Simulation summary

Sc6MnTeSe [P-62m]; MACE-MPA-0 (machine-learned potential); Voigt–Reuss–Hill shear modulus 30.79 GPa; Young's modulus (Voigt–Reuss–Hill average) 78.96 GPa; elastic stiffness c11 94.45 GPa; elastic stiffness c12 46.07 GPa; elastic stiffness c13 41.85 GPa; elastic stiffness c33 95.12 GPa
tetragonal NiPd$_{2}$CoFe$_{4}$ [I4/mmm]; EAM (force field); Voigt–Reuss–Hill shear modulus 48.75 GPa; Young's modulus (Voigt–Reuss–Hill average) 132.2 GPa; elastic stiffness c11 244.2 GPa; elastic stiffness c12 75.98 GPa; elastic stiffness c13 137.4 GPa; elastic stiffness c33 185.6 GPa
orthorhombic Cr$_{3}$NbC$_{4}$ [Fmm2]; PET-OMat-S (machine-learned potential); Voigt–Reuss–Hill shear modulus 232.6 GPa; Young's modulus (Voigt–Reuss–Hill average) 564.4 GPa; Poisson's ratio (Hill) 0.213; polycrystalline longitudinal sound velocity 9.720 km/s; transverse sound velocity v$_{t}$ of the polycrystalline aggregate 5.870 km/s; Debye temperature from elastic constants 924.4 K
orthorhombic Ag$_{4}$Be$_{2}$SiGeSe$_{8}$ [Amm2]; PET-MAD-S 1.6 (machine-learned potential); Voigt–Reuss–Hill shear modulus 21.75 GPa; Young's modulus (Voigt–Reuss–Hill average) 57.76 GPa; Poisson's ratio (Hill) 0.328; polycrystalline longitudinal sound velocity 3.965 km/s; transverse sound velocity v$_{t}$ of the polycrystalline aggregate 2.006 km/s; Debye temperature from elastic constants 236.5 K
orthorhombic AgPt$_{6}$Zr [Amm2]; EAM (force field); Voigt–Reuss–Hill shear modulus 30.54 GPa; Young's modulus (Voigt–Reuss–Hill average) 86.97 GPa; maximum zone-centre phonon frequency ω$_{max}$ of the modelled cell 204.8 cm-1; energy relative to the P4/mmm ordering -5.805 meV per atom; Poisson's ratio (Hill) 0.424; polycrystalline longitudinal sound velocity 3.621 km/s
rhombohedral Al$_{5}$In$_{3}$As$_{3}$Sb$_{5}$ [R3m], fixed Ga$_{3}$Al$_{5}$As$_{3}$Sb$_{5}$ cell; r²SCAN; Voigt–Reuss–Hill shear modulus 30.62 GPa; Young's modulus (Voigt–Reuss–Hill average) 81.15 GPa; elastic stiffness c11 123.2 GPa; elastic stiffness c12 55.04 GPa; elastic stiffness c13 50.70 GPa
monoclinic Pt$_{7}$Co$_{6}$Fe [C2/m]; PET-OMat-S (machine-learned potential); Voigt–Reuss–Hill shear modulus 97.33 GPa; Young's modulus (Voigt–Reuss–Hill average) 236.0 GPa; Poisson's ratio (Hill) 0.212; polycrystalline longitudinal sound velocity 4.140 km/s; transverse sound velocity v$_{t}$ of the polycrystalline aggregate 2.502 km/s; Debye temperature from elastic constants 345.5 K
tetragonal V$_{4}$BaO$_{6}$ [P4/mmm]; SevenNet-l3i5 (machine-learned potential); Voigt–Reuss–Hill shear modulus 81.13 GPa; Young's modulus (Voigt–Reuss–Hill average) 193.2 GPa; elastic stiffness c11 268.0 GPa; elastic stiffness c12 41.79 GPa; elastic stiffness c13 23.22 GPa; elastic stiffness c33 230.2 GPa
hexagonal GaNbHfC [P-6m2]; PET-OMat-S (machine-learned potential); Voigt–Reuss–Hill shear modulus 100.7 GPa; Young's modulus (Voigt–Reuss–Hill average) 247.5 GPa; elastic stiffness c11 279.5 GPa; elastic stiffness c12 84.97 GPa; elastic stiffness c13 95.74 GPa; elastic stiffness c33 259.9 GPa
monoclinic Sn$_{2}$Hg$_{2}$P$_{3}$Sb [C2]; MACE-MPA-0 (machine-learned potential); Voigt–Reuss–Hill shear modulus 14.84 GPa; Young's modulus (Voigt–Reuss–Hill average) 40.42 GPa; Poisson's ratio (Hill) 0.362; polycrystalline longitudinal sound velocity 3.279 km/s; transverse sound velocity v$_{t}$ of the polycrystalline aggregate 1.526 km/s; Debye temperature from elastic constants 168.9 K
orthorhombic CoRh$_{2}$W [Cmcm]; MACE-MPA-0 (machine-learned potential); Voigt–Reuss–Hill shear modulus 144.5 GPa; Young's modulus (Voigt–Reuss–Hill average) 375.2 GPa; Poisson's ratio (Hill) 0.298; polycrystalline longitudinal sound velocity 6.059 km/s; transverse sound velocity v$_{t}$ of the polycrystalline aggregate 3.248 km/s; Debye temperature from elastic constants 452.5 K
monoclinic ordered GeSe$_{0.25}$Te$_{0.75}$ [Cm]; SG4; Voigt–Reuss–Hill shear modulus 36.87 GPa; Young's modulus (Voigt–Reuss–Hill average) 88.43 GPa; Poisson's ratio (Hill) 0.199; polycrystalline longitudinal sound velocity 3.925 km/s; transverse sound velocity v$_{t}$ of the polycrystalline aggregate 2.405 km/s
BaTeCl [C2/m]; SevenNet-l3i5 (machine-learned potential) (remark: doubtful: it relaxed to a cell whose proportions differ from the given one's by over 8%); Voigt–Reuss–Hill shear modulus 7.13 GPa; Young's modulus (Voigt–Reuss–Hill average) 18.88 GPa; Poisson's ratio (Hill) 0.324; polycrystalline longitudinal sound velocity 2.470 km/s; transverse sound velocity v$_{t}$ of the polycrystalline aggregate 1.259 km/s; Debye temperature from elastic constants 126.1 K
rhombohedral Ti$_{2}$YLiO$_{6}$ [R3]; SevenNet-l3i5 (machine-learned potential); Voigt–Reuss–Hill shear modulus 33.58 GPa; Young's modulus (Voigt–Reuss–Hill average) 91.70 GPa; elastic stiffness c11 219.5 GPa; elastic stiffness c12 100.2 GPa; elastic stiffness c13 59.87 GPa; elastic stiffness c33 165.2 GPa
cubic Ag$_{3}$NO$_{4}$ [P-43m]; MACE-MPA-0 (machine-learned potential); Voigt–Reuss–Hill shear modulus 3.97 GPa; Young's modulus (Voigt–Reuss–Hill average) 11.68 GPa; elastic stiffness c11 76.77 GPa; elastic stiffness c12 61.39 GPa; elastic stiffness c44 2.46 GPa; Poisson's ratio (Hill) 0.471
monoclinic WCrTa$_{2}$N$_{2}$ [P2$_{1}$/m]; SevenNet-0 (machine-learned potential); Voigt–Reuss–Hill shear modulus 82.60 GPa; Young's modulus (Voigt–Reuss–Hill average) 224.8 GPa; Poisson's ratio (Hill) 0.360; polycrystalline longitudinal sound velocity 5.101 km/s; transverse sound velocity v$_{t}$ of the polycrystalline aggregate 2.382 km/s; Debye temperature from elastic constants 349.8 K
tetragonal RuPrNaH$_{6}$ [P4/nmm]; PET-OMat-S (machine-learned potential); Voigt–Reuss–Hill shear modulus 21.82 GPa; Young's modulus (Voigt–Reuss–Hill average) 55.11 GPa; maximum zone-centre phonon frequency ω$_{max}$ of the modelled cell 1807 cm-1; energy relative to the F-43m ordering 23.25 meV per atom; Poisson's ratio (Hill) 0.263; polycrystalline longitudinal sound velocity 3.926 km/s
triclinic MgGeSbAs [P1]; MACE-MPA-0 (machine-learned potential); Voigt–Reuss–Hill shear modulus 9.24 GPa; Young's modulus (Voigt–Reuss–Hill average) 25.71 GPa; maximum zone-centre phonon frequency ω$_{max}$ of the modelled cell 325.1 cm-1; energy relative to the I212121 ordering 23.00 meV per atom; Poisson's ratio (Hill) 0.391; polycrystalline longitudinal sound velocity 3.494 km/s
BaGe5 [P6/mmm]; MACE-MPA-0 (machine-learned potential); Voigt–Reuss–Hill shear modulus 20.66 GPa; Young's modulus (Voigt–Reuss–Hill average) 54.11 GPa; elastic stiffness c11 77.87 GPa; elastic stiffness c12 53.91 GPa; elastic stiffness c13 22.10 GPa; elastic stiffness c33 78.77 GPa
orthorhombic Al$_{4}$CuAg$_{3}$ [Pmmm]; EAM (force field); Voigt–Reuss–Hill shear modulus 35.07 GPa; Young's modulus (Voigt–Reuss–Hill average) 95.42 GPa; Poisson's ratio (Hill) 0.361; polycrystalline longitudinal sound velocity 5.037 km/s; transverse sound velocity v$_{t}$ of the polycrystalline aggregate 2.352 km/s; Debye temperature from elastic constants 311.5 K
orthorhombic GaIn$_{3}$As$_{3}$Sb [Amm2], fixed In$_{3}$GaP$_{3}$Sb cell; r²SCAN; Voigt–Reuss–Hill shear modulus 30.11 GPa; Young's modulus (Voigt–Reuss–Hill average) 80.20 GPa; Poisson's ratio (Hill) 0.332; polycrystalline longitudinal sound velocity 4.475 km/s; transverse sound velocity v$_{t}$ of the polycrystalline aggregate 2.246 km/s
Hg3Zn3SSe5 [P3m1]; Stillinger-Weber (force field); Voigt–Reuss–Hill shear modulus 24.11 GPa; Young's modulus (Voigt–Reuss–Hill average) 64.00 GPa; elastic stiffness c11 103.3 GPa; elastic stiffness c12 48.73 GPa; elastic stiffness c13 40.58 GPa; elastic stiffness c33 91.73 GPa
cubic RhMnZrGe [F-43m], fixed TiMnRhGe cell; BEEF-vdW; Voigt–Reuss–Hill shear modulus 112.9 GPa; Young's modulus (Voigt–Reuss–Hill average) 299.3 GPa; elastic stiffness c11 436.9 GPa; elastic stiffness c12 210.2 GPa; elastic stiffness c44 112.6 GPa
tetragonal MnNb$_{8}$ [I4/mmm]; GFN1-xTB (tight binding); Voigt–Reuss–Hill shear modulus 39.66 GPa; Young's modulus (Voigt–Reuss–Hill average) 105.0 GPa; elastic stiffness c11 136.7 GPa; elastic stiffness c12 77.12 GPa; elastic stiffness c13 81.02 GPa; elastic stiffness c33 139.3 GPa